{"formula": "Na₃RuO₄", "sg": "No. 12", "xc": "HSE06 hybrid DFT", "calculated band gap Eg [eV]": 2.68}
{"formula": "Rb2NiH4", "sg": "I4/mmm", "xc": "r2SCAN meta-GGA", "mass density [g/cm^3]": 2.80, "energy relative to competing phases [meV atom⁻¹]": 4, "E_coh [eV/atom]": 2.45}
{"formula": "BeCO3", "sg": "Ama2", "xc": "DD-RSH-CAM", "offset of the lowest direct gap above the band gap calculated with DD-RSH-CAM [eV]": 0.34}
{"formula": "Na₆VH₈", "sg": "No. 225", "xc": "r2SCAN meta-GGA", "QTAIM atomic charge q(H) [e]": -0.76}
{"formula": "Mo₄NiP", "sg": "No. 124", "xc": "r2SCAN meta-GGA", "largest site-resolved magnetic moment [Bohr magnetons]": 0.33, "magnetisation μ0M [T]": 0.00, "magnitude of the spin polarization at the Fermi level [%]": 0.0, "energy of the lowest non-ferromagnetic order relative to the ferromagnetic state [meV per magnetic atom]": -4}
{"formula": "BaAu₂F₈", "sg": "No. 97", "xc": "r2SCAN meta-GGA", "mass density [g/cm^3]": 5.61, "energy relative to competing phases [meV atom⁻¹]": 23, "E_coh [eV/atom]": 3.53}
{"formula": "Ca₂BN₂", "sg": "No. 12", "xc": "r2SCAN meta-GGA", "mass density [g/cm^3]": 2.69, "energy relative to competing phases [meV atom⁻¹]": 37, "E_coh [eV/atom]": 5.18}
{"formula": "InRe₃Se₄Br₂", "sg": "No. 12", "xc": "HSE06 hybrid DFT", "calculated band gap Eg [eV]": 2.02}
{"formula": "Rb2Te", "sg": "P63/m", "xc": "r²SCAN+rVV10", "mass density [g/cm^3]": 3.17, "E_coh [eV/atom]": 2.47, "measured": "Rb2Te (phase not stated): density = 3.62 g/cm³ (pycnometric)"}
{"formula": "LiMn₂GaO₆", "sg": "No. 146", "xc": "r²SCAN+U", "cell volume per atom [Å³ per atom]": 9.3}
{"formula": "CaMn2P2", "sg": "P-3m1", "xc": "LDA+U", "spin-spiral rotation angle per unit length (generalized Bloch theorem) [° per nm]": 257}
{"formula": "TaFeSi", "sg": "No. 189", "xc": "r2SCAN meta-GGA", "mass density [g/cm^3]": 10.77, "energy relative to competing phases [meV atom⁻¹]": 8, "E_coh [eV/atom]": 6.28, "D(EF) [per eV per atom]": 0.42}